crystal	space group	case	method	average nearest-neighbor outward relaxation at the defect site [Å]	greatest distance moved by any host atom [Å]
PbSnSSe	R3m	neutral selenium-on-tin antisite, calculated in a cell of 28 atoms	PBE	0.078	0.135
ZnSb2O6	P42/mnm	neutral Zn vacancy, 36-atom cell	PBEsol	0.022	0.076
CuSb<sub>2</sub>AlTe<sub>5</sub>	P3m1	neutral antimony vacancy (site 1 of 2), calculated in a cell of 36 atoms	PBE+D3(BJ)	-0.092	0.198
Ba2YNbO6	Fm-3m	neutral Ba vacancy, 30-atom cell	PBE	0.085	0.136